Simulation summary

With r2SCAN, we obtain for an O atom (neighbours Ga at 1.83 Å (which has 4 O), Zn at 1.92 Å (4 O), Zn at 1.93 Å (4 O)) in amorphous InGaZnO4 generated with a cooling rate of 3 K/ps (quenched structure 1, no defects) (remark: not checked against measurements; a learned potential made the glass) an initial-state chemical shift of the O 1s binding energy from its mean in the defect-free film of -0.27 eV.
Calculations on an O atom (bonded to 4 Zn; 3.19 Å from the defect) at an O vacancy (charge 0; the missing O was bonded to 2 Ga and 1 Zn; nearest metals Ga at 1.4 Å, Ga at 1.6 Å, Zn at 1.7 Å, Ga at 3.1 Å and Ga at 3.5 Å) in amorphous In-Ga-Zn oxide (In:Ga:Zn = 1:1:4) with r2SCAN (remark: not checked against measurements; a learned potential made the glass; with the core hole its sign may differ) yield an initial-state chemical shift of the O 1s binding energy from its mean in the defect-free film of 0.25 eV and a change in the atom's initial-state O 1s binding energy on introducing the defect of 0.25 eV.
With r2SCAN, we obtain for an O atom (bonded to 4 In; 3.83 Å from the defect) at interstitial H (charge -1; as a hydroxyl; nearest metals Ga at 2.4 Å, In at 2.8 Å, In at 3.0 Å, In at 3.1 Å and In at 3.1 Å) in amorphous In-Ga-Zn oxide (In:Ga:Zn = 10:1:1) (remark: not checked against measurements; a learned potential made the glass; metals trap two of the electrons, and in HSE06 such forms are almost never as stable as charge +1; includes a lasting rearrangement of the glass; without the cell's charged background, about 0.2 eV higher per unit of positive charge; with the core hole its sign may differ) an initial-state chemical shift of the O 1s binding energy from its mean in the defect-free film of -0.14 eV and a change in the atom's initial-state O 1s binding energy on introducing the defect of -0.06 eV.
With r2SCAN, we obtain for an O atom (neighbours Zn at 1.96 Å (which has 4 O), Zn at 1.98 Å (4 O), Zn at 2.02 Å (4 O), Zn at 2.09 Å (5 O)) in Ga-Zn-O in the amorphous phase (Ga:Zn at. ratio 1:1) (quenched structure 2, no defects) (remark: not checked against measurements; a learned potential made the glass) an initial-state chemical shift of the O 1s binding energy from its mean in the defect-free film of -0.32 eV.
With r2SCAN, we obtain for an O atom (bonded to 2 In and 2 Zn; 3.83 Å from the defect) at interstitial H (charge -1; as a hydroxyl; nearest metals Zn at 2.4 Å, Ga at 2.5 Å, In at 2.6 Å, In at 2.7 Å and In at 2.8 Å) in amorphous phase of In-Ga-Zn-O with 5:1:3 cation stoichiometry (remark: not checked against measurements; a learned potential made the glass; metals trap two of the electrons, and in HSE06 such forms are almost never as stable as charge +1; without the cell's charged background, about 0.2 eV higher per unit of positive charge; with the core hole its sign may differ) an initial-state chemical shift of the O 1s binding energy from its mean in the defect-free film of 0.01 eV and a change in the atom's initial-state O 1s binding energy on introducing the defect of 0.01 eV.
Calculations on an O atom (bonded to 1 Ga and 2 Zn; 3.27 Å from the defect) at interstitial H (charge +1; as a hydroxyl; nearest metals Zn at 2.4 Å, Ga at 2.5 Å, Zn at 2.6 Å, Zn at 2.8 Å and Zn at 2.9 Å) in amorphous In-Ga-Zn oxide (In:Ga:Zn = 1:3:6) with r2SCAN (remark: not checked against measurements; a learned potential made the glass; without the cell's charged background, about 0.2 eV higher per unit of positive charge; with the core hole its sign may differ) yield an initial-state chemical shift of the O 1s binding energy from its mean in the defect-free film of -0.14 eV and a change in the atom's initial-state O 1s binding energy on introducing the defect of 0.19 eV.
With r2SCAN, we obtain for an O atom (bonded to 3 In; 2.52 Å from the defect) at an O vacancy holding one H (charge -1; as H on metal; the missing O was bonded to 3 In and 1 Ga; nearest metals Ga at 1.4 Å, In at 2.0 Å, In at 2.5 Å, In at 3.6 Å and Ga at 3.9 Å) in amorphous phase of In-Ga-Zn-O with 3:1:1 cation stoichiometry (remark: not checked against measurements; a learned potential made the glass; metals trap two of the electrons, and in HSE06 such forms are almost never as stable as charge +1; without the cell's charged background, about 0.2 eV higher per unit of positive charge; with the core hole its sign may differ) an initial-state chemical shift of the O 1s binding energy from its mean in the defect-free film of -0.12 eV and a change in the atom's initial-state O 1s binding energy on introducing the defect of 0.36 eV.
Calculations on an O atom (bonded to 3 Ga; 3.73 Å from the defect) at interstitial H (charge -1; as a hydroxyl; nearest metals Ga at 2.6 Å, Ga at 2.6 Å, Ga at 2.8 Å, Ga at 2.8 Å and Ga at 2.9 Å) in amorphous Ga2O3 with r2SCAN (remark: not checked against measurements; a learned potential made the glass; metals trap two of the electrons, and in HSE06 such forms are almost never as stable as charge +1; without the cell's charged background, about 0.2 eV higher per unit of positive charge; with the core hole its sign may differ) yield an initial-state chemical shift of the O 1s binding energy from its mean in the defect-free film of -0.51 eV and a change in the atom's initial-state O 1s binding energy on introducing the defect of 0.04 eV.
Calculations on an O atom (bonded to 1 In and 2 Ga; 3.19 Å from the defect) at interstitial H (charge -1; as a hydroxyl; nearest metals Ga at 2.4 Å, In at 2.5 Å, Ga at 2.8 Å, Ga at 2.9 Å and In at 3.0 Å) in amorphous In-Ga-Zn oxide (In:Ga:Zn = 1:2:1) with r2SCAN (remark: not checked against measurements; a learned potential made the glass; it may ionize in a larger cell; metals trap two of the electrons, and in HSE06 such forms are almost never as stable as charge +1; includes a lasting rearrangement of the glass; without the cell's charged background, about 0.2 eV higher per unit of positive charge; with the core hole its sign may differ) yield an initial-state chemical shift of the O 1s binding energy from its mean in the defect-free film of 0.25 eV and a change in the atom's initial-state O 1s binding energy on introducing the defect of 0.04 eV.
Calculations on an O atom (bonded to 2 In and 2 Zn; to 2 In and 1 Zn without the defect; 3.46 Å from the defect) at an O vacancy holding one H (charge +1; as H on metal; the missing O was bonded to 2 In and 2 Zn; nearest metals Zn at 1.8 Å, In at 2.2 Å, In at 2.4 Å, Zn at 2.6 Å and Zn at 3.0 Å) in amorphous In-Zn oxide (In:Zn = 1:3) with r2SCAN (remark: not checked against measurements; a learned potential made the glass; without the cell's charged background, about 0.2 eV higher per unit of positive charge; with the core hole its sign may differ) yield an initial-state chemical shift of the O 1s binding energy from its mean in the defect-free film of -0.50 eV and a change in the atom's initial-state O 1s binding energy on introducing the defect of 0.24 eV.
With r2SCAN, we obtain for an O atom (bonded to 1 In and 3 Zn; 3.82 Å from the defect) at an O vacancy holding two H (charge +2; as one H on metal and a hydroxyl; the missing O was bonded to 1 In, 1 Ga and 2 Zn; nearest metals Ga at 1.8 Å, Zn at 2.1 Å, In at 2.5 Å, Zn at 2.9 Å and Zn at 3.5 Å) in amorphous phase of In-Ga-Zn-O with 4:2:3 cation stoichiometry (remark: not checked against measurements; a learned potential made the glass; without the cell's charged background, about 0.2 eV higher per unit of positive charge; with the core hole its sign may differ) an initial-state chemical shift of the O 1s binding energy from its mean in the defect-free film of 0.04 eV and a change in the atom's initial-state O 1s binding energy on introducing the defect of 0.21 eV.
Calculations on an O atom (bonded to 2 In and 1 Ga; 2.94 Å from the defect) at interstitial H (charge -1; as a hydroxyl; nearest metals In at 2.6 Å, In at 2.8 Å, In at 2.9 Å, Ga at 3.0 Å and In at 3.1 Å) in amorphous phase of In-Ga-Zn-O with 2:2:1 cation stoichiometry with r2SCAN (remark: not checked against measurements; a learned potential made the glass; the structure isn't a minimum in HSE06; metals trap two of the electrons, and in HSE06 such forms are almost never as stable as charge +1; includes a lasting rearrangement of the glass; without the cell's charged background, about 0.2 eV higher per unit of positive charge; with the core hole its sign may differ) yield an initial-state chemical shift of the O 1s binding energy from its mean in the defect-free film of -0.29 eV and a change in the atom's initial-state O 1s binding energy on introducing the defect of -0.13 eV.
Calculations on an O atom (bonded to 1 Ga and 2 Zn; 2.54 Å from the defect) at interstitial H (charge -1; as H on metal; nearest metals Zn at 1.7 Å, Zn at 1.7 Å, Zn at 2.6 Å, Ga at 2.6 Å and Zn at 3.4 Å) in Ga-Zn-O in the amorphous phase (Ga:Zn at. ratio 1:2) with r2SCAN (remark: not checked against measurements; a learned potential made the glass; usually not the lowest form at this charge; without the cell's charged background, about 0.2 eV higher per unit of positive charge; with the core hole its sign may differ) yield an initial-state chemical shift of the O 1s binding energy from its mean in the defect-free film of -0.12 eV and a change in the atom's initial-state O 1s binding energy on introducing the defect of -0.03 eV.